| formula | system | method | remark | result |
|---|---|---|---|---|
| OH-terminated monoclinic HfO$_2$(001) (7.6 bridging OH nm⁻²) | band of the O-H stretch of hydrogen-bonded OH bonded to two Hf (4 modes per cell), 1.1 nm² per periodic cell | PBEsol | not checked against measurements | absolute IR intensity A per cell (E-field perpendicular to the surface) 9.7 km/mol |
| alpha-aluminum oxide | $\mathrm{C_{Al}}$-$\mathrm{F_{O}}$ pair, charge +3, C1 symmetry, local vibrational mode: the 3rd highest of 3, mostly of atoms other than the defect's C and F | RPBE at r2SCAN's lattice | its lab check passed, but had no case like this | harm. freq. 1027 cm^-1 |